DFT results

methylated amorphous SiO2 (a model of SiOCH), with 2.8 Si-CH3 and 1.4 OH per nm², reaction O-H* + Ru(EtCp)(NC4H4) → O-Ru(NC4H4)* + EtCpH (Ru(EtCp)(NC4H4) = (ethylcyclopentadienyl)(pyrrolyl)ruthenium), 1.45 nm² cell, gas at 10 Pa | transition-state theory on rev-vdW-DF2//r²SCAN+rVV10 (remark: this method missed its lab check on sticking probabilities; a lower path may exist; one patch of a glass that a learned potential made; the product can fall back, so it assumes a further step that takes 1 s; the slab may have a lower form; with estimated vibrations) | common logarithm of the net per-site reaction rate in s⁻¹ at 150 °C, competition from other reactions ignored: -20.2 | common logarithm of the net per-site reaction rate in s⁻¹ at 250 °C, competition from other reactions ignored: -18.5 | common logarithm of the net per-site reaction rate in s⁻¹ at 350 °C, competition from other reactions ignored: -15.3 | common logarithm of the net per-site reaction rate in s⁻¹ at 450 °C, competition from other reactions ignored: -12.9